Calculated properties

[MACE-MPA-0 (machine-learned potential)] V2TaSn in Cmcm: E_form = -0.06 eV per atom